DFT results

Within PBEsol, MgZrIrCo (F-43m) (+1.5% biaxial strain in the (110) plane) is found to have a lowest optical phonon at the zone centre (negative if imaginary) of 159.2 cm⁻¹.